Simulation summary

the YbCuBi (10-10) surface [P63mc] (11.9 Å slab) was studied in PBEsol, where its density of states N(E) averaged over approximately EF ± 0.2 eV equals 3.249 states/eV per atom. Within r²SCAN, Fe4Ir3Ni [C2/m] (remark: not the ground state) is found to have a density of states N(E) averaged over approximately EF ± 0.4 eV of 1.061 states/eV per atom, a DOS spin polarization near EF of -2.80 % and a largest atomic spin magnetic moment of 2.838 Bohr magnetons. Within r²SCAN, Hf3ZrTi4As4 [Amm2] is found to have a density of states N(E) averaged over approximately EF ± 0.4 eV of 0.522 states/eV per atom, a shear modulus (VRH average) of 76.52 GPa, a Young's modulus E in the Hill approximation of 196.2 GPa, an energy relative to the composition-weighted average of ZrTiAs and HfTiAs in their I4/mmm forms of 0.736 meV atom⁻¹, a Voigt-Reuss-Hill Poisson ratio ν_VRH of 0.282 and a longitudinal sound speed in the polycrystalline material of 5.316 km/s. Within r²SCAN, Mn2FePd3Ni6 [Amm2] is found to have a density of states N(E) averaged over approximately EF ± 0.4 eV of 0.536 states/eV per atom, a DOS spin polarization near EF of -45.15 % and a largest atomic spin magnetic moment of 3.904 Bohr magnetons. Within r²SCAN, a neutral N_i center in Ti2NbZn [I4/mmm] (36-site supercell, all Δμ = 0 relative to the elemental phases) is found to have a formation energy E_f of -2.91 eV. LaCu2GaGe [I4mm] was studied in SG4, where its density of states N(E) averaged over approximately EF ± 0.4 eV equals 0.385 states/eV per atom. Within rev-vdW-DF2, a Br_Se center (8-fold site) in Pd3Se2 [Cmcm] (1 of 12 replaced) is found to have a ΔE_sub of 0.25 eV. Within HSE06, the Ca3W2N6 (101) surface [I4/mmm] (7.6 Å slab) (remark: doubtful: it includes the strain energy of another functional's geometry) is found to have a specific surface energy of 0.94 J/m^2. Within PBEsol, a neutral vanadium antisite on the Ag site in KAg2FeV2O8 [P-3] (42-site supercell, all Δμ = 0 relative to the elemental phases) (remark: not the ground state) is found to have a formation energy E_f of -2.45 eV. BiSbSTeSe [Cm] was studied in PET-OMat-S+D3(BJ) (machine-learned potential), where its shear modulus (VRH average) equals 15.82 GPa, its Young's modulus E in the Hill approximation equals 40.68 GPa, its highest Γ-point phonon frequency of the simulation cell equals 225.8 cm⁻¹, its energy relative to the composition-weighted average of BiSbSTe2 and BiSbSSe2 in their Cm forms equals 9.438 meV atom⁻¹ and its Voigt-Reuss-Hill Poisson ratio ν_VRH equals 0.286. Within rev-vdW-DF2, a neutral V_Se center (site 1 of 3) in Sb2SSeTe [P1] (periodic cell with 30 atoms) is found to have a calculated widest gap in the density of states around EF of 0.521 eV and a calculated highest occupied to lowest unoccupied eigenvalue gap of 0.521 eV. The (001) surface of Ca2RhF8 [C2/m] (8.5 Å film) was studied in r2SCAN+D3(BJ), where its magnetization M equals 0.09 μB/atom.